Simulation summary

According to vdW-DF-cx, orthorhombic CaMgMn$_4$O$_{10}$ (space group #38) (remark: not the ground state) has an average DOS within approximately ±0.4 eV of the Fermi level of 0.303 states/eV per atom, a spin polarisation of the electronic states near the Fermi level of 53.27 % and a maximum atom-resolved spin moment of 2.505 μ_B.
At the MACE-MPA-0 (machine-learned potential) level, rhombohedral LiAl$_2$NbO$_6$ (space group #146) (remark: without LO-TO splitting) shows an ω$_{max}$(Γ) of 729 1/cm.
According to DFT-PBEsol, monoclinic PtPd$_3$Ni$_4$ (space group #8) (ferromagnetic) has a V/N of 12.7 Å³/atom.
At the DFT (r2SCAN) level, CoAuCuBi3 (space group P-3m1) (at 1.5 GPa) shows a lattice parameter along the a axis of 4.314 angstrom, a length of lattice vector c of 15.98 angstrom, a ρ$_{calc}$ of 12.20 g cm⁻³, a mean nearest-neighbour distance of 2.681 angstrom, a minimum first-shell distance around Cu of 2.529 angstrom and a longest Cu bond length in the first coordination shell of 2.831 angstrom.
According to PET-OMat-S (machine-learned potential), Cr3CoAl4 (space group P4/mmm) has a compression modulus of 123 GPa.
At the SOGGA level, Fe3As (space group Pm-3m) shows a θ$_D$ from the mean sound velocity of 202.0 K.
At the MACE-MPA-0 (machine-learned potential) level, tetragonal Ca$_2$Cr$_2$O$_5$ (space group #123) (remark: not the ground state; without LO-TO splitting) shows an ω$_{max}$(Γ) of 680 1/cm.
At the optPBE-vdW level, monoclinic Ga$_8$Si$_3$GeO$_4$ (space group #5) (+3% biaxial (100) strain at constant perpendicular cell length) shows an average DOS within approximately ±0.4 eV of the Fermi level of 0.124 states/eV per atom.
According to rev-vdW-DF2, LiCuBi2O2S2 (space group P-4m2) has a V/N of 16.2 Å³/atom.
At the PET-OMat-S (machine-learned potential) level, trigonal NiAg$_4$Al$_5$ (space group #156) shows a lowest Γ-point phonon frequency excluding acoustic modes (imaginary reported as negative) of 23.16 1/cm.
At the DFT-PBEsol level, cubic hafnium oxysulfide (HfOS) (space group #198) (uniaxial strain ∥ [001]: -1.5%) shows a calculated electronic band gap of 2.67 eV.
According to SevenNet-0 (machine-learned potential), LaY3Zn3Ga (space group R3m) (R3m order with 50% unlike pairs) has a V/N of 23.9 Å³/atom.
According to PET-OMat-S (machine-learned potential), monoclinic Li$_2$CdSiS$_2$Te$_2$ (space group #5) has a Voigt–Reuss–Hill shear modulus of 15.79 GPa, a polycrystalline Young's modulus (Hill) of 41.11 GPa, a Poisson's ratio ν$_H$ in the Hill approximation of 0.302, a speed of sound (longitudinal, polycrystalline) of 3.796 km s⁻¹, a polycrystalline shear wave velocity of 2.022 km s⁻¹ and a θ$_D$ from the mean sound velocity of 228.6 K.
At the DFT (r2SCAN) level, TiNbCu4Al2 (space group P4/mmm) shows a V/N of 13.7 Å³/atom.
According to GFN1-xTB (tight binding), Ga2Al2NAs3 (space group P-4m2) (+0.75% biaxial strain in the (001) plane) has a strain-induced change in total energy of 0.680 meV atom⁻¹ and an average of the two in-plane principal stresses (tension taken as positive) of 0.718 GPa.
According to r2SCAN+D3(BJ), SeS (space group P1) (+2% biaxial strain in the (001) plane) (remark: doubtful: it relaxed to a cell whose proportions differ from the given one's by over 8%) has a calculated min. direct gap of 2.061 eV.
At the DFT (r2SCAN) level, trigonal Sr$_2$CN$_2$H$_2$ (space group #164) shows a V/N of 17.0 Å³/atom.
According to hybrid DFT (HSE06), monoclinic PbVO$_3$ (space group #11) has a calculated electronic band gap of 2.80 eV.
According to DFT (r2SCAN), tetragonal Ru$_4$CuAl$_5$ (space group #123) (uniaxial strain ∥ [100]: -1.5%) has an average DOS within approximately ±0.2 eV of the Fermi level of 0.569 states/eV per atom, a strain-induced change in total energy of 2.088 meV atom⁻¹ and a uniaxial stress (+ tensile, − compressive) of -3.464 GPa.
At the N12 level, rhombohedral CaLa$_2$SiO$_6$ (space group #148) shows a heat of formation of -3.16 eV atom⁻¹.
At the PBEsol+DMFT level, rhombohedral Sc$_4$PdCo$_3$ (space group #166) shows a calculated electronic band gap of 0.00 eV.
According to DFT (r2SCAN), orthorhombic Cs$_2$GeClBr$_3$ (space group #71) has a calculated min. direct gap of 1.512 eV.
At the DFT (r2SCAN) level, Y3Lu3Ta2O14 (space group C2) (+3.6% shear strain between [010] and [001]) shows a calculated min. direct gap of 4.061 eV.
At the DFT (r2SCAN) level, tetragonal tungsten diarsenide (WAs$_2$) (space group #140) shows a heat of formation of 0.15 eV atom⁻¹.
At the sX-LDA level, trigonal W$_3$S$_2$Se$_4$ (space group #156) (uniaxial strain ∥ [11$\bar{2}$0]: +1%) shows a calculated electronic band gap of 0.95 eV.
According to hybrid DFT (HSE06), trigonal Pb$_4$Zn$_2$Se$_5$Te (space group #164) has a lowest Γ-point phonon frequency excluding acoustic modes (imaginary reported as negative) of -58.68 1/cm.
According to DFT (LDA), monoclinic Mg$_2$Pb$_2$S$_2$TeSe (space group #6) has a V/N of 29.7 Å³/atom.
At the DFT (r2SCAN) level, rhombohedral MoPt$_4$ (space group #166) shows an elastic tensor component C$_{33}$ of 432.8 GPa, an elastic tensor component C$_{44}$ of 57.65 GPa, a Poisson's ratio ν$_H$ in the Hill approximation of 0.376, a speed of sound (longitudinal, polycrystalline) of 4.395 km s⁻¹, a polycrystalline shear wave velocity of 1.957 km s⁻¹ and a θ$_D$ from the mean sound velocity of 264.9 K.
At the hybrid DFT (HSE06) level, Cu2CdTiSe4 (space group Pmm2) (remark: doubtful: it includes the strain energy of another functional's geometry) shows a relative energy vs. I$\bar{4}$2m ordering of 42.99 meV atom⁻¹.
According to hybrid DFT (HSE06), NaCrTe2 (space group R-3m) (remark: without LO-TO splitting) has an ω$_{max}$(Γ) of 252 1/cm.
According to DFT (LDA), rhombohedral tantalum(IV) sulfide (TaS$_2$) (space group #166) (uniaxial strain ∥ [11$\bar{2}$0]: -2%) has an average DOS within approximately ±0.2 eV of the Fermi level of 0.459 states/eV per atom, a mean Fermi speed of 5.611 10⁵ m/s, a strain-induced change in total energy of 4.361 meV atom⁻¹ and a uniaxial stress (+ tensile, − compressive) of -3.679 GPa.
At the rev-vdW-DF2 level, trigonal NbV$_3$Se$_6$Te$_2$ (space group #156) shows a heat of formation of -0.64 eV atom⁻¹.